| Formula | Space group | Method | Result |
|---|---|---|---|
| VLa2Te4 | Pbam | DFT-PBE | E_form -1.1 eV atom⁻¹ |
| Zn2Ni3GaO8 | R3m | DFT-r2SCAN | average volume per atom 10 Å^3/atom |
| V2F7 | C2/c | r²SCAN+U | E_form -3.1 eV atom⁻¹ |
| Co2CuKSe3 | Fmmm | DFT-r2SCAN | E_form -0.5 eV atom⁻¹ |
| Hf2BiTlO6 | R3 | r²SCANh | theoretical VBM–CBM gap 3.4 eV |
| TiRbF4 | P4/mmm | DFT-HSE06 | largest local moment 0.70 μ_B; magnetisation μ0M 0.00 T; energy advantage of parallel spin alignment over the best alternative arrangement -23 meV per magnetic atom |
| InLi2PS4 | I-42m | DFT-r2SCAN | net spin moment 0.0 Bohr magnetons per atom |
| SrLiSb | P6_3/mmc | an optimally tuned hybrid (PBE-based, with a spin-orbit correction) | theoretical difference between the minimum direct gap and the fundamental gap with the optimally tuned hybrid functional 0.45 eV |
| LiNa3 | Pm-3n | DFT-r2SCAN | net spin moment 0.0 Bohr magnetons per atom |
| PbF3 | R-3m | DFT-r2SCAN | theoretical VBM–CBM gap 4.0 eV |
| Cs2LiYI6 | Fm-3m | G0W0 with spin-orbit coupling | theoretical VBM–CBM gap 5.0 eV |
| Co2EuP2 | I4/mmm | DFT-r2SCAN | largest local moment 6.73 μ_B; magnetisation μ0M 1.23 T; absolute spin polarisation at the Fermi level 37 %; energy advantage of parallel spin alignment over the best alternative arrangement -5 meV per magnetic atom |